Calculations on the band of the symmetric Ir-N stretch of N bonded to two C and two Ir (mixed with the torsion of CH3 bonded to N; motion of the slab's own bonds; one mode per cell) at the reacting site after the step SiMe3* → SiMe2* + Me* (earlier: SiMe3(NMe2) dissociates at its bond to NMe2) on bare Ir(111) (1.0 nm² cell) with r2SCAN+rVV10 (remark: not checked against measurements; the product may have lower forms) yield an out-of-plane IR intensity per cell of 0.4 km/mol.